Calculations on CaAl2Si2-type As2BaMg2 with r²SCAN+rVV10 yield a percent change in lattice parameter a per 1% change in volume of 0.34 and a percent c-axis strain at 1% volumetric strain of 0.32.

With r2SCAN, we obtain for Ni3Te2 (P21/m, no. 11) a percent change in lattice parameter a per 1% change in volume of 0.34, a per cent change in b-axis length for a unit-cell volume change of 1 per cent of 0.31 and a percent c-axis strain at 1% volumetric strain of 0.35.

Calculations on CuAu-ordered In0.5Al0.5As with r²SCAN+rVV10 yield a percent change in lattice parameter a per 1% change in volume of 0.33 and a percent c-axis strain at 1% volumetric strain of 0.34.

Calculations on BaCaSi (Pnma, no. 62) with r2SCAN yield a percent change in lattice parameter a per 1% change in volume of 0.32, a per cent change in b-axis length for a unit-cell volume change of 1 per cent of 0.30 and a percent c-axis strain at 1% volumetric strain of 0.38.